Task: estimate the PBEsol+SOC result for Co in P6/mmm.
Answer: magnetic moment per atom 1.61 Bohr magnetons per atom
When Co (P63/mmc) is measured, the saturation moment per atom is 1.716 μB.

Task: estimate the PBEsol result for Ag substituting for W in wolframite-type MgWO4 in P2/c (1 in 4).
Answer: net μ<sub>spin</sub> per cell 1 μB and largest single-site spin moment (m<sub>max</sub>) 0.349 μB